crystal  symmetry  system  theory  remark  result
As2GaIn4Sb3 (11-20) surface  R3m  8.9 Å film  DFT (r2SCAN)  doubtful: it includes the strain energy of another functional's geometry  surface energy 0.45 J/m²
MgAl  R-3m  -  rev-vdW-DF2  -  elastic constant C33 94.31 GPa; elastic constant C44 26.70 GPa; Poisson's ratio (Hill average) 0.284; longitudinal speed of sound in a polycrystal 6.081 km/s; transverse speed of sound in a polycrystal 3.338 km/s; elastic Debye temperature 408.1 K